DFT results

Task: estimate the r2SCAN shifted to the HSE06 gap result for ordered BaZr0.5Ti0.5N2 in P4mm, no. 99.
Answer: computed offset of the absorption onset above the band gap 0.00 eV, optical absorption edge at 10 μm⁻¹ (direct transitions only) 2.99 eV, optical absorption coefficient for vertical transitions at a wavelength of 589 nm 4.7 per μm and ideal PCE at 0.5 μm absorber thickness (direct transitions only) 24.1 %

Task: estimate the r2SCAN+rVV10 shifted to the HSE06 gap result for Se2Br2 in P21/c.
Answer: computed offset of the absorption onset above the band gap 0.27 eV, optical absorption edge at 10 μm⁻¹ (direct transitions only) 2.89 eV, optical absorption coefficient for vertical transitions at a wavelength of 589 nm 0.00 per μm and ideal PCE at 0.5 μm absorber thickness (direct transitions only) 6.6 %

Task: estimate the r2SCAN+rVV10 shifted to the HSE06 gap result for Ac2SmK3Te6 in C2/m, no. 12 (remark: 4f levels left out).
Answer: computed offset of the absorption onset above the band gap 0.52 eV, optical absorption edge at 10 μm⁻¹ (direct transitions only) 2.94 eV, optical absorption coefficient for vertical transitions at a wavelength of 589 nm 0.00 per μm and ideal PCE at 0.5 μm absorber thickness (direct transitions only) 6.8 %

Task: estimate the r2SCAN+rVV10 shifted to the HSE06 gap result for AuCsI6 in P-1, no. 2.
Answer: computed offset of the absorption onset above the band gap 0.34 eV, optical absorption edge at 10 μm⁻¹ (direct transitions only) 1.86 eV, optical absorption coefficient for vertical transitions at a wavelength of 589 nm 24 per μm and ideal PCE at 0.5 μm absorber thickness (direct transitions only) 21.7 %